Computed values

| crystal | system | functional | remark | coating thickness t (highest atom of the surface before coating to highest atom of the monolayer, H ignored) [Å] |
|---|---|---|---|---|
| pristine ZrN(100) | ordered monolayer of the carboxylic acid C11H5F17O2 (R-COOH → RCOO* + ½ H2, R = 1H,1H,2H,2H-perfluorodecyl), molecular coverage 3.18 nm⁻², 2 per periodic cell | rev-vdW-DF2 | this kind of calculation missed its lab check | 13.9 |